formula, symmetry, system, method, remark, result
(110)-oriented N3OTi4 surface, Pm-3m, "top layer half a plane of Ti2N2, then Ti2ON", DFT-r2SCAN, -, work function 2.89 eV
B3BaCsO6, P321, "vacant O site, Wyckoff position 6g (0.09, 0.5, 0.7)", r2SCAN with HSE06 band edges, further charges may be stable, transition level above valence band (+2/0) 2.82 eV; transition level below conduction band (+2/0) 2.85 eV
(101)-oriented As4Ca3 surface, Fdd2, "top layer As, then As and 2 Ca, from the bulk band edges", r2SCAN+rVV10, -, electron affinity 3.36 eV
AlO4W, C2/m, "F on the O site, Wyckoff position 8j (0.15, 0.25, 0.3)", DFT-HSE06, further charges may be stable, transition level above valence band (+1/0) 1.85 eV; transition level below conduction band (+1/0) 0.49 eV
(0001)-oriented AuNi2Sn4 surface, R-3m, "top layer Sn, then Ni", DFT-r2SCAN, -, work function 4.09 eV
In3Se3Te, R-3, -, r2SCAN+rVV10, -, states at Fermi level with spin-orbit coupling 0.20 per eV per atom
(010)-oriented Yb2(C2O4)(HPO3)2·4H2O surface, P-1, "top layer H, then O, O, H, H and P, from the bulk band edges", DFT-r2SCAN, -, ionization energy 7.28 eV
(010)-oriented Mg3O8Ta2 surface, C2/c, "top layer 2 Mg, then 2 O", DFT-r2SCAN, -, surface energy 0.82 J/m2
YScO2Se, P21/m, Y vacancy, r2SCAN with HSE06 band edges, further charges may be stable, emission width at 300 K (electron capture at charge -2) 0.47 eV
AlLiO6Si2, C2/c, "vacant Si site, in the growth regime where the defect forms most readily", r2SCAN with HSE06 band edges, further charges may be stable, formation energy with Fermi level in mid gap 3.57 eV
P2S6SbTl, P21, "vacant S site, Wyckoff site 2a, x = 0.09, y = 0.7, z = 0.23", r2SCAN+rVV10 with HSE06 band edges, -, transition level above valence band (+2/+1) 0.63 eV; transition level below conduction band (+2/+1) 2.00 eV; transition level above valence band (+1/0) 0.66 eV; transition level below conduction band (+1/0) 1.98 eV; transition level above valence band (0/-1) 2.11 eV; transition level below conduction band (0/-1) 0.52 eV
Cd4OS3, Pmn21, "N on the S site, Wyckoff position 4b at (0.25, 0.33, 0.11)", r2SCAN with HSE06 band edges, -, zero phonon line (hole capture at charge -1) 0.94 eV; relaxation energy (hole capture at charge -1) 0.34 eV; mean phonon energy (hole capture at charge -1) 23 meV; lower bound on the Huang Rhys factor (hole capture at charge -1) 14.7; classical barrier to nonradiative capture (hole capture at charge -1) 0.27 eV; emission peak if radiative (hole capture at charge -1) 0.61 eV